At the r2SCAN+U level, monoclinic In₂CrF₄ (No. 12) shows a formation energy of -2.18 eV/atom.
According to r²SCAN, rhombohedral MgPb (No. 166) has a formation energy of -0.08 eV/atom.
At the HSE level, orthorhombic Rb₂MnTe₂ (No. 72) shows a computed least direct gap of 3.20 eV.
At the r²SCAN level, orthorhombic SrMnO₂ (No. 63) shows a magnetic moment of 0.50 μB/atom.
At the r²SCAN level, monoclinic MnFeO(PO₄) (No. 15) shows a formation energy of -2.11 eV/atom.
According to HSE, monoclinic Ge₄TeSe₃ (No. 6) has a computed least direct gap of 0.35 eV.
At the r2SCAN+rVV10 level, AgBeP (P4/nmm) shows a magnetic moment of 0.00 μB/atom.
At the AFQMC on cohesion (with the RPA's size correction) level, monoclinic TeSeO₄ (No. 4) shows a cohesive energy by AFQMC of 3.53 eV per atom and a share of the cohesive energy that comes from correlation of 71 %.
At the r2SCAN+U level, cubic Ba₂FeRuO₆ (No. 225) shows a volume of 12.9 Å³/atom.
According to r2SCAN+U+rVV10, triclinic MgMn₃NCl₅ (No. 2) has a formation energy of -1.42 eV/atom.
According to r²SCAN, cubic tungsten monoboride (WB) (No. 225) has a shear modulus of 189 GPa and a Young's modulus of 474 GPa. Experimentally, WB (β, orthorhombic Bf CrB-type, Cmcm) has a Young's modulus of 608 GPa.
According to r2SCANh, tetragonal Li₂SrTiO₄ (No. 121) has a formation energy of -2.94 eV/atom.
At the PBEsol+DMFT at 600 K level, monoclinic KNiO₂ (No. 12) shows a magnetic ions' share of the states at the poorer edge of that gap of 55 %.
According to a study of an altermagnet's splitting in HSE06 (with r2SCAN's k-mesh correction), SrCaMnP2 (Cc) (remark: from a coarse k-mesh) has a mean altermagnetic splitting in HSE06 of 0.038 eV.
According to HSEsol, InAlP2 (Cm) has a volume of 22.4 Å³/atom.
At the r²SCAN level, Mn5PdSn2 (P4/mmm) (remark: the magnetic order is undecided) shows a magnetic moment of 0.00 μB/atom.